{"formula": "calcium lutetium selenide CaLu3Se4", "sg": "Cmmm, no. 65", "case": "in the CaLa3Se4 lattice", "xc": "SevenNet-0 (machine-learned potential)", "bulk modulus [GPa]": 27}
{"formula": "intermetallic LaLiIn5", "sg": "P4/mmm, no. 123", "xc": "DFT (r2SCAN)", "bulk modulus [GPa]": 46}
{"formula": "Ga2TaSbO8", "sg": "Cmmm", "xc": "MACE-MPA-0 (machine-learned potential)", "bulk modulus [GPa]": 178}
{"formula": "lithium niobium oxide Li2NbO3", "sg": "Immm, no. 71", "xc": "MACE-MPA-0 (machine-learned potential)", "bulk modulus [GPa]": 139}
{"formula": "In2Ga2Al2AsN5", "sg": "C2, no. 5", "xc": "PET-MAD-S 1.6 (machine-learned potential)", "bulk modulus [GPa]": 147}
{"formula": "Ga4P2AsSb", "sg": "P3m1", "xc": "SevenNet-l3i5 (machine-learned potential)", "bulk modulus [GPa]": 59}
{"formula": "silver cadmium aluminum selenide AgCd2AlSe4", "sg": "I-42m, no. 121", "xc": "DFT (r2SCAN)", "bulk modulus [GPa]": 55}
{"formula": "intermetallic Mn2Ni3", "sg": "R-3m, no. 166", "xc": "PET-OMat-S (machine-learned potential)", "bulk modulus [GPa]": 191}
{"formula": "intermetallic Pd2AuTl", "sg": "P42/mmc, no. 131", "xc": "PET-MAD-S 1.6 (machine-learned potential)", "remark": "doubtful: it relaxed to a cell whose proportions differ from the given one's by over 8%", "bulk modulus [GPa]": 120}
{"formula": "intermetallic Pt2NiSn", "sg": "P4/mmm, no. 123", "xc": "SevenNet-l3i5 (machine-learned potential)", "bulk modulus [GPa]": 181}
{"formula": "intermetallic NiCo3Al4", "sg": "P4/mmm, no. 123", "xc": "DFT (PBEsol)", "bulk modulus [GPa]": 187}
{"formula": "Cd3Mg2S4Se", "sg": "Imm2, no. 44", "xc": "PET-MAD-S 1.6 (machine-learned potential)", "bulk modulus [GPa]": 76}